With r²SCAN+rVV10, we obtain for Sr₂PtZn (space group R3m) a net magnetic moment μ of 0.00 μB/atom.

Calculations on Hg on Sn's site in Cd2SnSiAs4 (space group I-4) with the study of a defect (r²SCAN+rVV10, along one configuration coordinate) yield a full width at half maximum of the defect emission at 300 K of 0.17 eV.

Calculations on Ba₂₄W₆TcSbO₄₈ (space group Fm3̄m) (non-spin-polarized) with HSE06 yield an E_f of -2.53 eV/atom.

Calculations on a (001) slab of Hf₃Te (space group P4/nmm) with r2SCAN yield a surface energy per unit area of 0.07 J/m².

With r²SCAN+rVV10, we obtain for Zn₃Sb₂ (space group P4₂/nmc) a net magnetic moment μ of 0.00 μB/atom.

With r2SCAN, we obtain for Hf3GeO8 (space group I-42m) an elongation of the Wulff polyhedron of 1, a flatness of the equilibrium crystal shape of 1.14, an average surface energy γ_avg of the Wulff particle of 1.56 J/m², a formation energy of a 5-nanometer particle of -3.169 eV/atom, a sphericity of the Wulff shape of 0.95 and an area fraction of {001} facets in the Wulff shape of 13 %.

With r²SCAN+rVV10, we obtain for NaCo₂In₉ (space group P6/mmm) an elongation of the Wulff polyhedron of 1, a flatness of the equilibrium crystal shape of 1.07, a largest {hkl} Wulff area fraction of 42 %, an average surface energy γ_avg of the Wulff particle of 0.87 J/m², a formation energy of a 5-nanometer particle of 0.093 eV/atom and a sphericity of the Wulff shape of 0.97.

With PBEsol, we obtain for gamma-Ni₃₁Si₁₂ a net magnetic moment μ of 0.00 μB/atom.

Calculations on Ca2FeO4 (space group Cmce) with r²SCAN+U yield an E_f of -2.53 eV/atom.

With r2SCAN, we obtain for SrPtSi₃ (space group I4mm) an E_f of -0.69 eV/atom.

With r2SCAN, we obtain for a (213) slab of TaIr₂Zn (space group I4/mmm) a surface energy per unit area of 2.63 J/m².

In the lab, CuAlSnSe4 (tetragonal) shows a band gap of 1.9 eV. With HSE06, we obtain for CuAlSnSe4 (space group I-4) a calculated smallest direct gap of 1.77 eV, a calculated band gap including spin-orbit coupling of 1.71 eV, a theoretical density of 4.90 g/cm3 and an energy above the convex hull of competing phases of 5 meV atom⁻¹.

With r2SCAN, we obtain for a (116) slab of In₂GaP₃ (space group I4̄m2) a surface energy per unit area of 0.74 J/m².

With r2SCAN, we obtain for MnPt₇ (space group Fm3̄m) a G of 72 GPa and a Young's modulus of 197 GPa.

With r2SCAN, we obtain for a neutral V_N center in Ca₂GaSnN (space group P2₁/m) (in the nitrogen-rich limit) a formation energy of 1.86 eV.

With r2SCAN, we obtain for a (120) slab of ZrTiSi₂ (space group Pmn2₁) (slab: large) a meta-GGA (r2SCAN) adsorption energy for *Cl of -1.627 eV.

With r²SCAN+U, we obtain for a neutral V_O center in Zn₂Fe₃CrO₈ (space group R3̄m) a vacancy-induced change in total magnetic moment of -2 Bohr magnetons.

With r2SCAN, we obtain for BiGa2S4 (space group P4/nnc) an atomic volume of 25.0 Å³/atom.

With r2SCAN, we obtain for a (110) slab of TlAlSe₂ (space group I4/mcm) (remark: may be polar) a surface energy per unit area of 0.61 J/m².

Calculations on Li on Mg's site in Mg3CdS4 (space group P-43m) with the study of a defect (r²SCAN, along one configuration coordinate) yield a full width at half maximum of the defect emission at 300 K of 0.52 eV and a defect electron-phonon coupling strength (Huang-Rhys S) of 31.5.

With r2SCAN, we obtain for Zr2TaOs5B2 (space group P4/mbm) a theoretical density of 15.75 g/cm3, an energy above the convex hull of competing phases of -80 meV atom⁻¹, a cohesive energy of 7.86 eV/atom and a density of states at the Fermi level of 0.31 per eV per atom.

With r2SCAN, we obtain for Mn₂Ir (space group P4/mmm) an atomic volume of 13.9 Å³/atom.

Calculations on ZnSnP₄O₁₂ (space group P2₁/c) (non-spin-polarized) with r2SCAN yield an E_f of -2.12 eV/atom.

Calculations on the (111) surface of VIr3 (space group Pm-3m) with r2SCAN yield a workfunction of 5.41 eV.